Task: estimate the LAK result for Ca3Tl5 (space group Cmcm) (crystal structure from r2SCAN, cell edges b, a, c in order of increasing length).
Answer: resistivity–mean free path product for transport along a, constant-λ approximation 26.5 ×10⁻¹⁶ Ω m², (ρ₀λ)_b, constant mean free path 29.3 ×10⁻¹⁶ Ω m², ρλ along the c axis at constant λ 25.0 ×10⁻¹⁶ Ω m² and ρ0λ from the directionally averaged conductivity in the constant-mean-free-path approximation 26.8 ×10⁻¹⁶ Ω m²

Task: estimate the r2SCAN + spin-orbit coupling result for CaZnSn (space group P63/mmc) (cell and coordinates from the r²SCAN meta-GGA).
Answer: resistivity–mean free path product for transport along a, constant-λ approximation 91.8 ×10⁻¹⁶ Ω m², ρλ along the c axis at constant λ 314 ×10⁻¹⁶ Ω m² and ρ0λ from the directionally averaged conductivity in the constant-mean-free-path approximation 120 ×10⁻¹⁶ Ω m²

Q: What does HSE06 give for nickel triphosphide (space group Im-3) (cell and coordinates from the r²SCAN meta-GGA)?
A: The ρλ at constant λ is 21.6 ×10⁻¹⁶ Ω m².

Q: What does HSE06 give for NiAs-type scandium monotelluride (space group P63/mmc) (cell and coordinates from the r²SCAN meta-GGA) (remark: without dispersion, so weakly bound layers or chains may lie too far apart)?
A: The resistivity–mean free path product for transport along a, constant-λ approximation is 30.8 ×10⁻¹⁶ Ω m², the ρλ along the c axis at constant λ is 12.5 ×10⁻¹⁶ Ω m² and the ρ0λ from the directionally averaged conductivity in the constant-mean-free-path approximation is 20.7 ×10⁻¹⁶ Ω m².